First-principles data

Compound, Symmetry, Method, Calculated density [g/cm³], Average nearest-neighbor distance [Å], Unit-cell parameter a [Å], Lattice parameter b [Å], c-axis lattice parameter [Å], Mean separation ⟨d⟩ between magnesium and its 6 closest neighbors [Å]
orthorhombic MgZnHf₄O₁₀ (magnesium zinc hafnium oxide), Amm2, r2SCAN, 7.594, 2.007, 10.43, 3.937, 10.27, 2.143